DFT results

At the scalar-relativistic Hartree-Fock level, an isolated pair of neutral Cd and Hf atoms (lowest electronic state found, head-on collision, by centre-of-mass energy) (remark: not checked against measurements) shows a distance of closest approach r_0 at E = 300 eV of 0.965 Å, a distance of closest approach r_0 at E = 1000 eV of 0.727 Å and a distance of closest approach r_0 at E = 3000 eV of 0.535 Å. At the CCSD(T)//ωB97X-D3(BJ) level, the gas-phase ion-pair formation e⁻ + SnCl(OH)2 → SnCl(OH)⁺ + OH⁻ + e⁻ (remark: not checked against measurements) shows a 0 K thermochemical limit for the reaction of 9.83 eV.